Calculated properties

a free-standing (100) film of 6 cation layers cut from polar orthorhombic (Pca21) HfO2, polar axis c, with 1 HF taken up on each face per 25 Å² cell by r2SCAN on r2SCAN+rVV10 geometries (remark: not checked against measurements; sensitive to the arrangement of H) -> absolute difference in E_vac between the top and bottom surfaces 0.00 eV
a free-standing (011) film of 8 cation layers cut from monoclinic (P21/c) ZrO2, with 5 H2O taken up on each face per 38 Å² cell by PBEsol on r2SCAN+rVV10 geometries (remark: not checked against measurements; some molecules are loosely bound and turn easily; sensitive to the arrangement of H) -> absolute difference in E_vac between the top and bottom surfaces 0.00 eV
freestanding anatase-phase (I41/amd) TiO2 nanosheet with (001) faces and 6 cation layers, 3 adsorbed HCl per face in a 2×2 cell (57 Å²) by LDA on r2SCAN+rVV10 geometries (remark: not checked against measurements; sensitive to the arrangement of H) -> absolute difference in E_vac between the top and bottom surfaces 0.03 eV
freestanding (001)-oriented tetragonal Hf0.5Zr0.5O2 (P42/nmc) thin film with a thickness of 2 cation layers, indexing cell: 3.6 × 3.6 × 5.2 Å, cation order: alternating Hf/Zr planes, H2O coverage: 2 per 26 Å² cell on each face by HSE06 on r2SCAN+rVV10 geometries (remark: not checked against measurements; the film left that phase as it relaxed, and what it became depends on the search; sensitive to the arrangement of H) -> absolute difference in E_vac between the top and bottom surfaces 0.01 eV